First-principles data

2H-MoS2 was studied in HSE06, where its theoretical energy band gap equals 1.46 eV.
Within r²SCAN+rVV10, the (0001) facet of D019 MgCd3 is found to have a workfunction of 4.13 eV.
The (0001) facet of TiSeS (space group P6_3mc) was studied in r²SCAN+rVV10, where its surface energy σ equals 0.18 J/m².
A neutral Ag vacancy in K4CuAgBi2 (space group C2/m) (Ag-rich) was studied in r²SCAN+rVV10, where its defect formation enthalpy ΔHf equals 0.72 eV.
Ag15Cd8MoSi8Te8Se24 (space group P1) was studied in r²SCAN+rVV10, where its K0 equals 43 GPa.
La3Mg4Cd4Hf2Ta3O24 (space group P1) was studied in HSEsol, where its magnetization M equals 0.00 μB per atom.
CdAl4As4Te (space group I-4) was studied in DD-RSH-CAM with spin-orbit coupling, where its theoretical energy band gap equals 2.29 eV.
Fe2ReIn (space group Cmcm) was studied in r2SCAN (remark: the magnetic order is undecided), where its max. atomic moment equals 2.92 Bohr magnetons, its Js equals 1.00 T, its unsigned degree of spin polarisation at EF equals 13 % and its energetic preference for ferromagnetism over the lowest-lying alternative ordering equals 0.0 meV per magnetic atom.
Within vdW-DF-cx, Ba5CuAs3 (space group P6_3/mcm) is found to have an average volume per atom of 32.8 Å3/atom.
Within r2SCAN, Dy5Ga3O12 (space group Ia-3d) is found to have a Wulff-shape surface energy Σγ_hkl A_hkl/ΣA_hkl of 1.47 J/m², an equilibrium crystal shape (ECS) flatness of 1, an elongation of the Wulff shape of 1 and an energy of formation of a 5 nm nanocrystal of -3.086 eV/atom.
Within OFR2, Ag3CdGa2Te6 (space group Pm) is found to have a mass per unit volume of 6.06 g/cm3 and a D(EF) of 0.32 per eV per atom.
The (0001) facet of Re3B4 (space group P6_3/mmc) was studied in PBEsol, where its workfunction equals 4.50 eV.
The point defect V_Al^{0} in Al12Zr35N25 (space group C2/m) was studied in PBEsol, where its total magnetic moment difference (cell with one vacancy minus perfect cell) equals 0.00 Bohr magnetons.
Measurements on ZnTa2O6 (Pbcn) find a band gap of 4.36 eV. Within HSE06, ZnTa2O6 (space group Pbcn) is found to have a theoretical energy band gap of 5.47 eV.
Sc4Zr7Pb2B20 (space group P-6m2) was studied in PBEsol, where its average volume per atom equals 11.4 Å3/atom.
Within r2SCAN, K2Y3BO4N2 (space group R-3m) is found to have an average volume per atom of 15.4 Å3/atom.